With PBEsol, we obtain for tetragonal Ba3Yb2O5Te [No. 123] an energy to lift an f electron into the empty bands, in the Hubbard-I limit of 7.0 eV.